Ta2ZrN3 (space group P-62m, #189) | PBE | density of states within about 0.2 eV of the Fermi level: 0.248 states/eV per atom | shear modulus (Hill average): 163.9 GPa | Young's modulus (Hill average): 411.1 GPa | elastic constant C11: 483.9 GPa | elastic constant C12: 189.1 GPa | elastic constant C13: 136.3 GPa
L10 TiRh, +3.6% biaxial strain in the (001) plane | r2SCAN | density of states within about 0.2 eV of the Fermi level: 1.281 states/eV per atom | mean Fermi velocity: 3.569 10⁵ m/s | energy relative to the unstrained cell: 13.49 meV/atom | mean in-plane stress, positive in tension: 2.891 GPa
Ge2Ti2Te5 (space group P-3m1, #164), +2% uniaxial strain along [11-20] | rev-vdW-DF2 | density of states within about 0.2 eV of the Fermi level: 0.773 states/eV per atom | energy relative to the unstrained cell: 1.992 meV/atom | uniaxial stress, positive in tension: 1.137 GPa
Mg2CrB6 (space group P6/mmm) | r2SCAN (remark: doubtful) | density of states within about 0.2 eV of the Fermi level: 0.254 states/eV per atom
HfW3Si3Ge (space group Pm, #6) | PBE | density of states within about 0.2 eV of the Fermi level: 0.431 states/eV per atom
TiSeTe (space group P3m1, #156) | rVV10 | density of states within about 0.2 eV of the Fermi level: 0.414 states/eV per atom | mean Fermi velocity: 3.825 10⁵ m/s
Zr5Al2C3 (space group R-3m, #166), +1.6% biaxial strain in the (11-20) plane | PBEsol | density of states within about 0.2 eV of the Fermi level: 0.312 states/eV per atom | energy relative to the unstrained cell: 7.745 meV/atom | mean in-plane stress, positive in tension: 4.676 GPa
Ge2As2O5 (space group P-3m1, #164) | rev-vdW-DF2 | density of states within about 0.2 eV of the Fermi level: 0.055 states/eV per atom
MnCoPdNi (space group Pmm2), +3% biaxial strain in the (001) plane | PBEsol | density of states within about 0.2 eV of the Fermi level: 0.847 states/eV per atom | mean Fermi velocity: 2.820 10⁵ m/s | spin polarisation near the Fermi level: -49.68 % | largest spin moment on one atom: 3.428 μB | mean in-plane stress, positive in tension: 9.873 GPa
NbWTe4 (space group P-6m2) | PBE | density of states within about 0.2 eV of the Fermi level: 0.577 states/eV per atom
MgCu2-type SrAl2 | PW91 | density of states within about 0.2 eV of the Fermi level: 0.485 states/eV per atom
PtNiGeSi (space group Pmn2_1, #31), +0.8% biaxial strain in the (100) plane | PBE | density of states within about 0.2 eV of the Fermi level: 0.311 states/eV per atom | energy relative to the unstrained cell: 1.022 meV/atom | mean in-plane stress, positive in tension: 1.468 GPa